1. BiCsO5Sr2 (Immm): r²SCAN onset energy of strong light absorption (abs. coeff. 10/μm) 2.816 eV, reflectance at 589 nm 13.97 %, real refractive index (589 nm) 2.193, extinction coefficient k at 589 nm 0.021, real refractive index (193 nm) 2.141, extinction coefficient k at 193 nm 0.461
2. Al4Co2NiPt (R-3m), neutral cobalt vacancy, periodic cell with 32 atoms: r²SCAN (remark: doubtful) electronic density of states near the Fermi level (within about 0.4 eV) 0.249 states/eV per atom, spin polarization near E_F 9.55 %, total spin magnetic moment of the cell 7.732 Bohr magnetons, largest on-site spin moment 1.319 Bohr magnetons
3. Hf2RuSi2 (C2/m): HSE electronic density of states near the Fermi level (within about 0.4 eV) 0.325 states/eV per atom
4. Ga4NPAs2 (I-42m), Ge substituting for Ga, 1 in 16: HSE calculated largest energy gap near the Fermi level 0.699 eV, calculated HOMO-LUMO energy gap ΔE_HL 0.000 eV
5. Bi2CaIn2Sn (Pmc21): LDA (remark: doubtful: it includes the strain energy of another functional's geometry) ΔE_f -0.24 eV per atom
6. O2Se (Pmc21): HSE06+D3(BJ) calculated largest energy gap near the Fermi level 4.780 eV, calculated HOMO-LUMO energy gap ΔE_HL 4.780 eV
7. ordered Sc0.5Al0.5N (Pmm2), neutral aluminum vacancy (site 1 of 3), 48-atom supercell, referenced to the pure elements: r2SCAN-L (remark: doubtful: it includes the strain energy of another functional's geometry) E_form 6.78 eV
8. Au4GeMg5 (P4/mmm): GGA-PBEsol electronic density of states near the Fermi level (within about 0.2 eV) 0.273 states/eV per atom